Calculated properties

Crystal & Space group & Case & Functional & Remark & Result \\
\hline
m-phase HfO₂(001) on an amorphous SiO₂ layer & - & O atom (bonded to 4 Hf at 2.08 to 2.42 Å; 2.1 Å from the defect's centre; 5.3 Å into the monoclinic HfO2 from the interface) at an O vacancy (charge +2; 5.9 Å into the monoclinic HfO2 from the interface) in a stack & PBEsol ΔSCF on HSE06 geometries & atoms' shifts narrowly missed their lab check; one small model of the interface & shift in the oxygen 1s binding energy from its average in the interior of the monoclinic HfO₂ in the structure without the defect 1.10 eV; initial-state component of the O 1s CLS vs. the mean line in the interior of pristine m-HfO₂ 1.16 eV; screening part of the O 1s XPS chemical shift, measured from the mean line position within the monoclinic HfO₂ with the defect absent -0.06 eV \\
thermal ALD of NiAl on Al-terminated NiAl(100) from Ni(iPr-dad)2, then Al(CH3CH(CH2)CH3)3 & - & doses: 10 Pa for 2 s then 100 Pa for 10 s, with 5 s purges, iPr-dad: 1,4-diisopropyl-1,4-diazabutadiene & a mean-field microkinetic model on optB88-vdW//rev-vdW-DF2 (worse than guessing on published processes) & this model missed its lab check; the model has no sink for the precursor's carbon, so any that stays limits growth; the cycles deposit an excess of the co-reactant's metal, with solid AlN favoured; the co-reactant alone keeps depositing its own metal & net Al loading per cycle at T = 400 °C 41000 atoms/nm²; net Ni loading per cycle at T = 400 °C 0.00 atoms/nm² \\
reaction of H₃PO₄ with Si(OH)₂F–OSi(OH)₃ (model compound for SiO₂) that cleaves the Si–O linkage in aqueous solution & - & no further explicit waters, etchant at 1 mol/L, associative path & B3LYP-D4/C-PCM & this method missed its lab check & Gibbs free energy increase at 25 °C between the two points that define the ωB97M-V barrier 62.4 kJ mol⁻¹ \\
GaN (gallium nitride) & - & As atom occupying a N lattice site adjacent to a B atom occupying a Ga lattice site, charge +1, spin 1/2, about Cs symmetry, nucleus: Ga with 3 N at 1.92 to 1.93 Å and 1 As at 2.31 Å, 2.31 Å from the atom with the most spin & r2SCAN on HSE06 geometries & the isotropic part lacks core polarization; in a test radical the isotropic part was over 25% off the all-electron value & Fermi contact term for ⁶⁹Ga -40.1 MHz; b(⁶⁹Ga) (axial hf term, A∥ = a + 2b) 4.03 MHz \\
Sc/F co-substituted polar orthorhombic Hf₀.₅Zr₀.₅O₂, Sc at 3.12% of the cation sublattice and F at 1.56% of the anion sublattice & - & stress-free, one quasi-random Zr16Hf15ScO63F cell, uniform polarization reversal with oxygen crossing the cation planes, through Pbcm & LDA & not checked against measurements & barrier height for polarization switching 144.2 meV per formula unit; energy of the switched state referenced to the as-built state, dopants staying on the same sites 0.4 meV per formula unit; Ps = ΔP/2 along the c axis 65.9 μC/cm² \\
amorphous Ga-Zn oxide (Ga:Zn = 5:1) & - & Ga atom (bonded to 5 O; to 4 O without the defect; 2.58 Å from the defect) at interstitial H (charge -1; as a hydroxyl; nearest metals Ga at 2.5 Å, Zn at 2.5 Å, Ga at 2.6 Å, Ga at 2.7 Å and Ga at 2.9 Å) & LAK on r2SCAN geometries & such values missed their lab check; a learned potential made the glass; metals trap two of the electrons & ⁷¹Ga quadrupolar coupling constant C_Q 11.7 MHz \\
β-Ga₂O₃ & - & Co atom occupying a Ga lattice site, on the Ga site with 6 O neighbours at a mean 2.00 Å, net spin 1 μB at charge +1 and 0 μB at charge 0 & HSE06 & the spin is unsure & (1+/0) level relative to the valence band maximum 0.95 eV; (1+/0) level's depth below the conduction band minimum 3.26 eV \\
a-InGaZnO (In:Ga:Zn = 2:1:1) & - & O atom (bonded to 1 In, 1 Ga and 1 Zn; to 1 In, 2 Ga and 1 Zn without the defect; 2.37 Å from the defect) at an O vacancy (charge 0; the missing O was bonded to 1 In and 2 Ga; nearest metals Ga at 1.1 Å, Ga at 1.7 Å, In at 2.6 Å, In at 3.0 Å and Zn at 3.3 Å) & LAK on r2SCAN geometries & such values missed their lab check; a learned potential made the glass & ¹⁷O C_Q 2.80 MHz \\
single Pb atom on S-deficient freestanding monolayer 1H-WS₂, two neighbouring S atoms removed from the top surface & - & where it lands from above & r2SCAN+rVV10 & - & Bader charge on the Pb atom 0.52 e; site-projected moment of Pb (Hirshfeld scheme) 0.33 Bohr magnetons; N↑ − N↓ 2 Bohr magnetons; minimum Pb–W distance 3.03 Å \\
adsorbate-free AlN(10-10) & - & ordered monolayer of the phosphonic acid C12H24F3O3P (R-PO(OH)2 → RPO3H* + H*, R = 12,12,12-trifluorododecyl, H* on a surface anion), 4.32 molecules per nm², 2 per cell & r2SCAN+rVV10 on rev-vdW-DF2 geometries & this kind of calculation missed its lab check; such changes were mostly too negative; protons moved, so the layer isn't quite the equation's product; the molecules pull a cation off the surface, and may etch it & surface-dipole contribution to the work function change on coating (vacuum-level step, no band bending) 0.68 eV \\
additional Br atom in a-Ta₃₆Si₁₄N₅₀ & - & in one cell, at the most stable site, with nearby atoms Ta 2.74, N 2.83, Si 2.86, Ta 2.88, N 2.94, Ta 2.95, N 3.00, Ta 3.06, Ta 3.14, Ta 3.46 Å away, without zero-point energy & RPBE on rescaled r2SCAN geometries & not checked against measurements; a most stable site has a host atom moved to another place, and a lower one may have been missed; a learned potential made the glass & E_sol (most stable site, per atom, vs. Br₂ gas) 0.46 eV \\
amorphous Al2O3 on amorphous InGaZn4O7 & - & O atom (bonded to 1 H at 1.00 Å, 1 Al at 1.91 Å and 2 Zn at 2.02 Å; bonded to the added H; 0.5 Å into the amorphous InGaZn4O7 from the interface) at W on Zn's site with added H (charge +5; 1.9 Å into the amorphous InGaZn4O7 from the interface) in a stack & HSE06 ΔSCF & atoms' shifts narrowly missed their lab check; one small model of the interface; includes a wider rearrangement of the stack; an unsure alignment & O 1s binding energy shift with respect to the same atom without the defect 1.85 eV \\
hexagonal La2O3 & P-3m1 & Ge on La's site next to Zr on La's site, charge +2, atom: O with 1 Ge at 1.81 Å, 1 Zr at 2.20 Å and 2 La at 2.55 Å, 1.8 Å from the defect & r²SCAN & - & ground-state Bader charge of O -1.39 e; O Bader charge variation ΔQ with respect to the perfect lattice -0.02 e \\
TiB2 & P6/mmm & Ge on Ti's site & PBEsol on r2SCAN geometries & not checked against measurements; may not be converged with the cell's size & Ge impurity formation energy, referenced to bulk Ge and bulk Ti 7.10 eV \\
a single Mn adatom at a close-packed step of Al(100) & - & - & PBEsol & the same calculation in r2SCAN+rVV10 missed its lab check on metal adatoms; the adatom is metastable, as it's lower once it enters or rearranges the surface & ΔE_ads at the bottom of the step, from the free atom (negative for exothermic adsorption) -3.472 eV \\
HfS₂ (hafnium sulfide) & P-3m1 & 1T polytype, in tension along [0001], other stresses relaxed & optB88-vdW & - & true tensile stress at 12.5% strain 1.66 GPa; true tensile stress at 15% strain 1.63 GPa \\